crystal, case, functional, remark, "reactant-state energy relative to the separated neutral dangling bond, H₂ gas molecule and hole at the top of the InAs valence band [eV]", E_saddle w.r.t. isolated dangling bond (q = 0) + H₂(g) + hole at the InAs VB edge [eV], EFS relative to isolated DB⁰ + H₂(g) + h⁺ at the InAs VBM [eV]
an In dangling bond (backed by two As and one O) near the interface of HfO2 on In-terminated InAs(001), "0.3 Å into the InAs from interface 1, the upper cation-terminated (001) face of InAs against HfO2, total charge +1, reaction: In-H + H in a bond of the channel → bare In + H2", DFT (r2SCAN), one path at one site in one model; the bonds that change differ from those named; not checked against measurements, -0.44, 0.30, -0.62